DFT results

- Lu2Al2C3 in R-3m: r²SCAN volume per atom 13.1 Å³ per atom
- monoclinic lanthanum tantalate in P21/c: r²SCAN bulk modulus B 140 GPa
- GaAl2As3 in Cmc21, interstitial H: r²SCAN+rVV10 H binding energy (one added atom) -1.76 eV, volume occupied by a single inserted H atom 12.4 Å3, net cell magnetic moment change ΔM for one added H atom 0.68 Bohr magnetons
- MgMo3N4 in P63mc: PBEsol calculated bandgap 0.00 eV
- Zr3Ti3W4Se9S11 in P3: r²SCAN+rVV10 magnetization M 0.00 Bohr magnetons per atom
- CaPd3N in Pm-3m: r²SCAN crystal density 8.06 g cm⁻³, energy above the convex hull of competing phases 210 meV atom⁻¹, electronic density of states at the Fermi level N(EF) 0.61 per eV per atom
- Cu4CdZnGe2O8 in P2/c: HSEsol formation enthalpy -1.21 eV atom⁻¹
- CaAu5Al in I-4m2, (211) surface plane: r²SCAN surface energy 0.90 J m-2
- PbGe24Si11O72 in P1: r²SCAN formation enthalpy -2.08 eV atom⁻¹
- silver in Amm2, without spin polarization: r²SCAN+rVV10 crystal density 10.41 g cm⁻³, crystal binding energy relative to isolated atoms 3.13 eV atom⁻¹, electronic density of states at the Fermi level N(EF) 0.253 per eV per atom; vs expt.: Ag (Fm-3m): cohesive energy 2.96 eV per atom (at 0 K); Ag (phase not stated): density 10.5 g/cm³ (293 K, cubic)
- Cu6NbO8 in I422, (101) surface: r²SCAN surface energy 0.55 J m-2
- Si33C31 in Pm: r²SCAN crystal density 3.18 g cm⁻³, energy above the convex hull of competing phases 64 meV atom⁻¹, crystal binding energy relative to isolated atoms 6.32 eV atom⁻¹